Simulation summary

CrN (space group P63/mmc), -2% uniaxial strain along [1-100] by PBEsol => electronic DOS in a window of about ±0.2 eV centered on the Fermi energy 0.650 states/eV per atom, ΔE vs. the undeformed cell 5.990 meV per atom, uniaxial stress (tension positive) -12.47 GPa
tetragonal Zr₂AuNiCu₂In₂ (space group P4̄m2, tetragonal) by r2SCAN => electronic DOS in a window of about ±0.2 eV centered on the Fermi energy 0.222 states/eV per atom, G_Hill 50.51 GPa, Young's modulus E in the Hill approximation 135.1 GPa, C11 220.1 GPa, C12 71.57 GPa, C13 122.5 GPa
hexagonal AgCu₇ (space group P6̄m2, hexagonal), at 3 GPa by r2SCAN => electronic DOS in a window of about ±0.2 eV centered on the Fermi energy 0.295 states/eV per atom
rhombohedral FeMn₂TiO₆ (space group R3, rhombohedral) by LDA => electronic DOS in a window of about ±0.2 eV centered on the Fermi energy 0.535 states/eV per atom, spin polarization near EF -78.60 %, maximum local spin moment 3.851 μB
CaAuAs (space group P-6m2) by mBEEF => electronic DOS in a window of about ±0.2 eV centered on the Fermi energy 0.241 states/eV per atom, mean magnitude of the group velocity on the Fermi surface 4.554 10⁵ m/s
tetragonal Fe₃Co₂ (space group I4/mmm, tetragonal) by PBEsol (remark: doubtful) => electronic DOS in a window of about ±0.2 eV centered on the Fermi energy 0.865 states/eV per atom
tetragonal Hf₃Ga₂ (space group P4/mbm, tetragonal) by r2SCAN+SOC => electronic DOS in a window of about ±0.2 eV centered on the Fermi energy 1.000 states/eV per atom
orthorhombic La₃Ga₄ (space group Immm, orthorhombic) by r2SCAN => electronic DOS in a window of about ±0.2 eV centered on the Fermi energy 0.574 states/eV per atom